According to rev-vdW-DF2, HCOOH* → HCO* + OH* on Ru(0001) has a C-O bond length in the transition state (breaking bond) of 1.95 Å, a ν_imag of the transition state (magnitude, slab frozen) of 285 cm^-1, a net QTAIM charge on the adsorbate in the transition state of -0.72 e and a change in forward activation energy on including zero-point energy of -0.06 eV. According to rev-vdW-DF2, the surface reaction CH2C(O)CHCCH_ads → CH2CCHCCH_ads + O_ads on single-crystal Mo(110) has a C-O bond length in the transition state (breaking bond) of 1.74 Å, a ν_imag of the transition state (magnitude, slab frozen) of 538 cm^-1, a net QTAIM charge on the adsorbate in the transition state of -2.40 e and a change in forward activation energy on including zero-point energy of -0.10 eV. At the rev-vdW-DF2 level, the reaction CHCHO* → C2H2* + O* on Ir(211) shows a C-O bond length in the transition state (breaking bond) of 1.89 Å, a ν_imag of the transition state (magnitude, slab frozen) of 454 cm^-1, a net QTAIM charge on the adsorbate in the transition state of -0.82 e and a change in forward activation energy on including zero-point energy of -0.05 eV. At the rev-vdW-DF2 level, the reaction CF3C(O)2CHC(CF3)O* → hfac* + O* on Cu(111) (hfac: hexafluoroacetylacetonate) shows a C-O bond length in the transition state (breaking bond) of 1.83 Å, a ν_imag of the transition state (magnitude, slab frozen) of 296 cm^-1, a net QTAIM charge on the adsorbate in the transition state of -1.85 e and a change in forward activation energy on including zero-point energy of -0.04 eV.